Computed values

formula  space group  system  functional  zero phonon line (hole capture at charge +1) [eV]  relaxation energy (hole capture at charge +1) [eV]  mean phonon energy (hole capture at charge +1) [meV]  lower bound on the Huang Rhys factor (hole capture at charge +1)  classical barrier to nonradiative capture (hole capture at charge +1) [eV]
bixbyite indium(III) oxide  Ia-3  Cu interstitial (Cu(i))  HSE06  1.46  1.05  47  22.2  0.04